Calculated properties

| formula | system | functional | remark | stable charge state with the Fermi level at the VBM of monoclinic HfO2 [e] | stable charge state at E_F = E_CBM of monoclinic HfO2 [e] |
|---|---|---|---|---|---|
| oxygen vacancy with an added hydrogen atom near the interface of monoclinic HfO2(001) deposited on amorphous SiO2 | 5.9 Å from interface 1, on the monoclinic HfO2 side | DFT-HSE06 | one site in one model; shallow levels aren't counted; the passivant doesn't stay bonded at the defect; includes a wider rearrangement of the stack; its depth differs with its charge | 3 | -1 |